Sn₆CGe₅ in No. 1; hybrid DFT (HSE06); density of states within about 0.4 eV of the Fermi level: 0.120 states/eV per atom
Nb3MoRu2 in P4/mmm, neutral Ru vacancy, 24-atom cell, from the pure elements; rMS-RPBEl; formation energy: 1.91 eV
Ba₄CaAg in No. 123; PET-OMAD-S (machine-learned potential); shear modulus (Hill average): 7.47 GPa; Young's modulus (Hill average): 18.53 GPa; elastic constant C11: 26.64 GPa; elastic constant C12: 2.68 GPa; elastic constant C13: 7.60 GPa; elastic constant C33: 18.25 GPa
PdAgZn2 in P4/mmm, Fe substituting for Pd, 1 in 8; DFT (r2SCAN) (remark: doubtful: it includes the strain energy of another functional's geometry); substitution energy: 1.56 eV
CuAlSeTe in No. 9; DFT (PBEsol) (remark: doubtful); mean electronic relative permittivity: 9.447; long-wavelength refractive index (mean over directions): 3.074
CdSnWO₆ in No. 102, (100)-oriented surface, 9.7 Å film; DFT (r2SCAN); surface energy: 0.96 J/m2
WMo₄Si₃ in No. 140, (101)-oriented surface, 4.4 Å film; DFT (PBEsol); surface energy: 2.49 J/m2
CdBr₂ in No. 186; HSE06+D3; calculated smallest direct gap: 4.093 eV; hole mass (harmonic mean over directions): 1.056 m_e [measured: CdBr2 (R-3m): band gap = 4.47 eV]